Fe3NiAl4(201) surface (space group P4/mmm) was studied in r²SCAN, where its surface energy equals 1.93 J/m2.
Within r²SCAN, NaGa3Ge(102) surface (space group P4/mmm) is found to have a surface energy of 0.52 J/m2.
LiFeSiO4(010) surface (space group Pnma) was studied in r²SCAN, where its surface energy equals 0.93 J/m2.
The (010) surface of CsCuZrS3 (space group Cmcm) was studied in r²SCAN, where its surface energy equals 0.29 J/m2.
Within r²SCAN, HfFeSn(100) surface (space group F-43m) is found to have a surface energy of 1.58 J/m2.
VTc2As(211) surface (space group Fm-3m) was studied in r²SCAN+rVV10, where its surface energy equals 2.39 J/m2.
Cr2NbO3(001) surface (space group P4/mmm) was studied in r²SCAN, where its surface energy equals 1.07 J/m2.
CrW2N3(110) surface (space group Cmcm) was studied in r²SCAN, where its surface energy equals 1.95 J/m2.
Within r²SCAN+rVV10, NaAlSnP2(001) surface (space group Pnma) is found to have a surface energy of 0.38 J/m2.
The (331) surface of ThCu4Cd (space group F-43m) was studied in r²SCAN, where its surface energy equals 1.60 J/m2.
Cu2HgSiSeS3(11-1) surface (space group Cm) was studied in r²SCAN, where its surface energy equals 0.43 J/m2.
Within r²SCAN, Fe3Al13(10-11) surface (space group R3c) (no spin) is found to have a surface energy of 1.39 J/m2.
Within r²SCAN+rVV10, Sn7Ge24TcTe32(0001) surface (space group R3m) (remark: may be polar) is found to have a surface energy of 0.38 J/m2.
The (01-12) surface of AlMo(PO4)3 (space group R-3) was studied in r²SCAN (remark: may be polar), where its surface energy equals 1.16 J/m2.
SiO2(110) surface (space group Cmc2_1) (another cut) was studied in r²SCAN+rVV10 (remark: may be polar), where its surface energy equals 1.67 J/m2. When SiO2 (amorphous) is measured, the mean surface energy is 0.259 J/m² (296 K, surface in air, HF solution calorimetry).
Within r²SCAN, Y2Ti2Si2O11(100) surface (space group P2_1/c) (remark: may be polar) is found to have a surface energy of 1.06 J/m2.
Zr2N2Te(0001) surface (space group P6_3/mmc) was studied in r²SCAN+rVV10, where its surface energy equals 0.94 J/m2.
The (010) surface of MgZr2N3 (space group Pnma) was studied in r²SCAN, where its surface energy equals 1.43 J/m2.
MnIrGa(10-12) surface (space group P6_3/mmc) was studied in r²SCAN, where its surface energy equals 1.40 J/m2.
TiBeSi(013) surface (space group Pnma) was studied in r²SCAN, where its surface energy equals 2.12 J/m2.
Within r²SCAN, GeSi3(10-14) surface (space group R-3m) is found to have a surface energy of 1.49 J/m2.
Within r²SCAN, Li18Cd11Sn9SbHS39(-111) surface (space group P1) is found to have a surface energy of 0.27 J/m2.
The (031) surface of Y4PoTe5 (space group Fdd2) was studied in r²SCAN+rVV10, where its surface energy equals 0.52 J/m2.
PtZn3(10-10) surface (space group P6_3/mmc) was studied in r²SCAN, where its surface energy equals 0.97 J/m2.